First-principles data

[HSE] beta-Si3N4 (P63/m), Si on N's site next to interstitial H, charge +1, spin 1/2, on the N site with 3 Si at a mean 1.74 Å, about Cs symmetry, nucleus: N with 3 Si at 1.72 to 1.75 Å, 2.9 Å from the atom with the most spin, mean of 2 alike (remark: this charge is never the stable one): isotropic ¹⁴N hyperfine coupling a = 7.02 MHz, axial ¹⁴N hyperfine coupling b (A∥ = a + 2b) = 1.35 MHz, quadrupole coupling eQVzz/h of ¹⁴N = -2.47 MHz, field-gradient asymmetry η = 0.32, net spin on the atom (in its Voronoi cell) = 0.025 electrons, net s spin on the atom (in its PAW sphere) = 0.003 electrons
[HSE] wurtzite GaN (P63mc), interstitial Fe, charge +2, spin 2, about Cs symmetry, nucleus: N with 4 Ga at 1.97 to 2.00 Å, 2.45 Å from the atom with the most spin, mean of 2 alike: isotropic ¹⁴N hyperfine coupling a = 4.18 MHz, axial ¹⁴N hyperfine coupling b (A∥ = a + 2b) = 0.83 MHz, quadrupole coupling eQVzz/h of ¹⁴N = -0.59 MHz, field-gradient asymmetry η = 0.51, net spin on the atom (in its Voronoi cell) = 0.048 electrons, net s spin on the atom (in its PAW sphere) = 0.006 electrons